Task: estimate the r2SCAN+rVV10 result for the ligand transfer O* + NbCl5 → O-NbCl4* + Cl*, which hands Cl to a top Mo atom (originally bonded to 6 O) on bare alpha-MoO$_3$(010) (in-plane supercell area: 1.29 nm2) (remark: the slab may be too thin).
Answer: length of the newly formed Cl-Mo bond in the product 2.34 angstrom and length of the newly formed Nb-O bond in the product 2.04 angstrom